DFT results

Calculations on gaseous InMe(OEt)⁻ (singlet, anion of: ethoxo(methyl)indium) with ωB97X-D3(BJ) yield a net Hirshfeld charge on the In atom of -0.06 e, a methyl ligand Hirshfeld charge q(Me) of -0.41 e and a sum of Hirshfeld atomic charges over the ethoxo ligand of -0.54 e.
With ωB97X-D3(BJ), we obtain for gaseous InMe(NHtBu)⁺ (singlet, cation of: (tert-butylamido)(methyl)indium) a net Hirshfeld charge on the In atom of 0.87 e, a methyl ligand Hirshfeld charge q(Me) of 0.04 e and a Hirshfeld charge on the tert-butylamido ligand of 0.09 e.
With ωB97X-D3(BJ), we obtain for gaseous In(NH2)3⁺ (doublet, cation of: triamidoindium) a net Hirshfeld charge on the In atom of 0.87 e, a lowest Hirshfeld group charge among the amido ligands of -0.10 e, a highest net Hirshfeld charge of any amide (NH2) ligand of 0.32 e, an integrated spin density on the In atom (Hirshfeld partitioning) of 0.02, a lowest integrated Hirshfeld spin density on an amido (NH2) ligand of 0.01 and a highest Hirshfeld fragment spin population among the amido ligands of 0.96.
With ωB97X-D3(BJ), we obtain for gaseous InCl2(OH)⁻ (doublet, anion of: dichloro(hydroxo)indium) a net Hirshfeld charge on the In atom of 0.27 e, a lowest Hirshfeld partial charge on any Cl atom of -0.45 e, a most positive Hirshfeld charge on a single Cl atom of -0.43 e, a hydroxo ligand Hirshfeld charge q(OH) of -0.39 e, an integrated spin density on the In atom (Hirshfeld partitioning) of 0.70 and a lowest integrated spin density on a single Cl atom (Hirshfeld partitioning) of 0.09.
Calculations on gaseous InMe2(Me-amd) (name: (N,N'-dimethylacetamidinato)dimethylindium) with ωB97X-D3(BJ) yield a net Hirshfeld charge on the In atom of 0.58 e, a net Hirshfeld charge of each methyl (CH3) ligand of -0.19 e and a Hirshfeld charge on the N,N'-dimethylacetamidinato ligand of -0.18 e.
Calculations on gaseous InH2(OH)⁻ (doublet, anion of: dihydrido(hydroxo)indium) with ωB97X-D3(BJ) yield a net Hirshfeld charge on the In atom of -0.09 e, a lowest Hirshfeld charge of any monatomic H ligand on the In centre of -0.24 e, a highest net Hirshfeld charge among H atoms bonded only to the central In of -0.22 e, a hydroxo ligand Hirshfeld charge q(OH) of -0.45 e, an integrated spin density on the In atom (Hirshfeld partitioning) of 0.78 and a minimum Hirshfeld spin population ρ_s among H atoms bonded only to the central In of 0.07.
Calculations on gaseous InF3(NHMe2) (name: (dimethylamine)trifluoroindium) with ωB97X-D3(BJ) yield a net Hirshfeld charge on the In atom of 0.76 e, a Hirshfeld charge on each F atom of -0.37 e and a Hirshfeld charge on the dimethylamine ligand of 0.36 e.
With ωB97X-D3(BJ), we obtain for gaseous InFCl⁻ (singlet, anion of: chlorofluoroindium) a net Hirshfeld charge on the In atom of 0.02 e, a net Hirshfeld charge on the F atom of -0.49 e and a net Hirshfeld charge on the Cl atom of -0.53 e.
With ωB97X-D3(BJ), we obtain for gaseous InH3(C2H4)⁻ (doublet, anion of: (ethylene)trihydridoindium) a net Hirshfeld charge on the In atom of 0.13 e, a charge from Hirshfeld population analysis on each terminal H bound to the central In of -0.23 e, a Hirshfeld partial charge on the coordinated ethylene of -0.44 e, an integrated spin density on the In atom (Hirshfeld partitioning) of 0.11, a minimum Hirshfeld spin population ρ_s among H atoms bonded only to the central In of 0.00 and a highest Hirshfeld spin population of any monatomic H ligand on the central In atom of 0.03.
With ωB97X-D3(BJ), we obtain for gaseous In(NMe2) (name: (dimethylamido)indium) a net Hirshfeld charge on the In atom of 0.29 e and a Hirshfeld charge on the NMe2 ligand of -0.30 e.
With ωB97X-D3(BJ), we obtain for gaseous InH3(NHMe2)⁻ (doublet, in loosely held pieces, anion of: (dimethylamine)trihydridoindium) (remark: the ion is at best metastable) a net Hirshfeld charge on the In atom of -0.21 e and an integrated spin density on the In atom (Hirshfeld partitioning) of 0.82.
Calculations on gaseous In(CH2SiMe3)Cl2⁺ (doublet, cation of: dichloro(trimethylsilylmethyl)indium) with ωB97X-D3(BJ) yield a net Hirshfeld charge on the In atom of 0.71 e, a Hirshfeld charge on the trimethylsilylmethyl ligand of 0.55 e, a Hirshfeld charge on each Cl atom of -0.13 e, an integrated spin density on the In atom (Hirshfeld partitioning) of 0.11, a Hirshfeld spin population on the trimethylsilylmethyl ligand of 0.77 and a Hirshfeld spin population on each Cl atom of 0.06.
With ωB97X-D3(BJ), we obtain for gaseous InCl2(NSi2H6)⁻ (doublet, anion of: dichloro(disilylamido)indium) a net Hirshfeld charge on the In atom of 0.33 e, a Hirshfeld charge on each Cl atom of -0.38 e, a Hirshfeld charge on the disilylamido ligand of -0.56 e, an integrated spin density on the In atom (Hirshfeld partitioning) of 0.69, a Hirshfeld spin population on each Cl atom of 0.10 and a Hirshfeld spin population on the disilylamido ligand of 0.11.
Calculations on gaseous InMe2Et⁺ (doublet, cation of: ethyldimethylindium) with ωB97X-D3(BJ) yield a net Hirshfeld charge on the In atom of 0.78 e, a net Hirshfeld charge of each methyl (CH3) ligand of -0.02 e, an ethyl group Hirshfeld charge q(Et) of 0.27 e, an integrated spin density on the In atom (Hirshfeld partitioning) of 0.14, a Hirshfeld N_α − N_β for each methyl ligand of 0.04 and a Hirshfeld spin population on the ethyl ligand of 0.79.
Calculations on gaseous InMeF2⁺ (doublet, cation of: difluoro(methyl)indium) with ωB97X-D3(BJ) yield a net Hirshfeld charge on the In atom of 1.13 e, a methyl ligand Hirshfeld charge q(Me) of 0.34 e, a Hirshfeld charge on each F atom of -0.24 e, an integrated spin density on the In atom (Hirshfeld partitioning) of 0.16, a net Hirshfeld spin population (α − β) on Me of 0.70 and a Hirshfeld spin population on each F atom of 0.07.
With ωB97X-D3(BJ), we obtain for gaseous InMe2(PH3)⁺ (singlet, cation of: dimethyl(phosphine)indium) a net Hirshfeld charge on the In atom of 0.72 e, a net Hirshfeld charge of each methyl (CH3) ligand of -0.05 e and a Hirshfeld charge of the phosphine ligand of 0.37 e.
Calculations on gaseous InMe2 (name: dimethylindium) with ωB97X-D3(BJ) yield a net Hirshfeld charge on the In atom of 0.40 e, a net Hirshfeld charge of each methyl (CH3) ligand of -0.20 e, an integrated spin density on the In atom (Hirshfeld partitioning) of 0.70 and a Hirshfeld N_α − N_β for each methyl ligand of 0.15.
Calculations on gaseous InMe2(vinyl)⁺ (doublet, cation of: dimethyl(vinyl)indium) with ωB97X-D3(BJ) yield a net Hirshfeld charge on the In atom of 0.79 e, a minimum Hirshfeld partial charge on any one CH3 ligand of -0.01 e, a most positive methyl ligand charge (Hirshfeld) of 0.22 e, a net Hirshfeld charge of the vinyl fragment of 0.00 e, an integrated spin density on the In atom (Hirshfeld partitioning) of 0.14 and a lowest spin population on any one methyl ligand from Hirshfeld analysis of 0.05.
With ωB97X-D3(BJ), we obtain for gaseous InMe2(NiPr2)⁻ (doublet, anion of: (diisopropylamido)dimethylindium) a net Hirshfeld charge on the In atom of 0.17 e, a net Hirshfeld charge of each methyl (CH3) ligand of -0.34 e, a Hirshfeld charge on the diisopropylamido ligand of -0.49 e, an integrated spin density on the In atom (Hirshfeld partitioning) of 0.68, a Hirshfeld N_α − N_β for each methyl ligand of 0.1 and a Hirshfeld spin population on the diisopropylamido ligand of 0.13.
Calculations on gaseous InH2(OH) (name: dihydrido(hydroxo)indium) with ωB97X-D3(BJ) yield a net Hirshfeld charge on the In atom of 0.57 e, a lowest Hirshfeld charge of any monatomic H ligand on the In centre of -0.13 e, a highest net Hirshfeld charge among H atoms bonded only to the central In of -0.12 e and a hydroxo ligand Hirshfeld charge q(OH) of -0.31 e.
Calculations on gaseous In(NCO)3⁻ (doublet, anion of: tris(isocyanato)indium) with ωB97X-D3(BJ) yield a net Hirshfeld charge on the In atom of 0.55 e, a Hirshfeld charge on each isocyanato ligand of -0.52 e, an integrated spin density on the In atom (Hirshfeld partitioning) of 0.72 and a Hirshfeld spin population on each isocyanato ligand of 0.09.
Calculations on gaseous InHI⁻ (singlet, anion of: hydridoiodoindium) with ωB97X-D3(BJ) yield a net Hirshfeld charge on the In atom of -0.18 e, a net Hirshfeld charge on the H atom of -0.28 e and a net Hirshfeld charge on the I atom of -0.54 e.
Calculations on gaseous In(allyl)Me2⁺ (doublet, cation of: (allyl)dimethylindium) with ωB97X-D3(BJ) yield a net Hirshfeld charge on the In atom of 0.74 e, an allyl ligand charge (Hirshfeld) of 0.34 e, a net Hirshfeld charge of each methyl (CH3) ligand of -0.04 e, an integrated spin density on the In atom (Hirshfeld partitioning) of 0.08, a Hirshfeld spin population on the allyl ligand of 0.91 and a Hirshfeld N_α − N_β for each methyl ligand of 0.01.